With r²SCAN+rVV10, we obtain for Ca-Ta co-doped m-ZrO2 (P21/c), 3.12 cat% Ca and 6.25 cat% Ta (unstressed, disorder represented by a single Zr29Ta2CaO64 quasirandom cell) an average low-frequency dielectric constant at constant strain of 20.2, a lowest eigenvalue of the clamped static dielectric tensor of 16.2, an intermediate principal static κ at fixed strain of 21.3 and a largest principal static relative permittivity ε^S of 23.0.

With r²SCAN+rVV10, we obtain for polar orthorhombic (Pca21) HfO2 with Al on 12.5% of the cation sites and Nb on 12.5% of the cation sites (unstressed, disorder represented by a single Hf24Al4Nb4O64 quasirandom cell) an average low-frequency dielectric constant at constant strain of 24.5, an ε_aa(0) at fixed strain, a being the long axis of 18.8, a static relative permittivity ε_r along the b axis at constant strain of 27.2 and an ε_33^S (static, polar axis c) of 27.7.